Calculated properties

amorphous SiO$_2$ bearing 4.1 fluorine atoms per square nanometer, C atom (bonded to H, C and N; one of 2 alike) of intact adsorbed imidazole, coverage 0.69 per nm² by r²SCAN+rVV10 (remark: one small patch, and a learned potential made the glass; the surface is metastable, as it has a lower form) => internuclear distance of the carbon-hydrogen bond 1.07 Å, C-C bond distance 1.36 Å, internuclear distance of the carbon-nitrogen bond 1.38 Å, z − z(top heavy atom of the adsorbate-free surface) -1.0 Å
clean (0001) surface of ruthenium, C atom (in C4H10AlO; bonded to 3 H and Al) of reacted AlMe2(OiPr) (split into C4H10AlO (on Ru) and CH3 (on Ru)), coverage 0.99 per nm² by r²SCAN+rVV10 (remark: other products may be lower) => internuclear distance of the carbon-hydrogen bond 1.09 Å, internuclear distance of the carbon-aluminum bond 1.95 Å, z − z(top heavy atom of the adsorbate-free surface) 3.9 Å